Computed values

We ran MACE-MPA-0 (machine-learned potential) on ScSi2 (space group Cmcm) and found that its E_form is -0.5 eV atom⁻¹.
When CB₄Cl₆O (space group R3m) (at 1 GPa) is calculated with HSE06+BSE (remark: doubtful: the result may have an error that comes from the set-up or the analysis), the excitation energy of the lowest-lying bright excitonic state is 3.381 eV.
When the beryllium arsenide BeAs₂ (space group C2/c) (-1.6% biaxial strain in the (001) plane) is calculated with PBEsol (remark: doubtful: the gap is so narrow that the bands may be inverted), the electron effective mass m* is 0.38 mₑ.
We ran r2SCAN+rVV10 on the lanthanum ruthenium silicide LaRu₂Si (space group Cmcm) (at 16 GPa) and found that its DOS within ~0.2 eV of EF is 0.550 states/eV per atom.
When MgLi₂SiS₄ (space group Aem2) is calculated with PBEsol+D3, the E_form is -1.2 eV atom⁻¹.
When Fe2AuCo2NiGa2 (space group P-4m2) is calculated with vdW-DF-cx (remark: doubtful: it includes the strain energy of another functional's geometry), the E_form is -0.1 eV atom⁻¹.
We ran r²SCAN on the Cr-Pd-Au compound CrPd₄Au₃ (space group I4/mmm) (spins alternating (110) planes) (remark: doubtful: it includes the strain energy of another functional's geometry) and found that its energy referenced to the state obtained from a ferromagnetic (FM) initial guess is -5.12 meV per Cr atom.
When vanadium monotelluride (VTe) (space group Cmcm) (-1.2% uniaxial strain along [100]) is calculated with WC, the largest local spin magnetic moment μ_spin is 1.877 μB.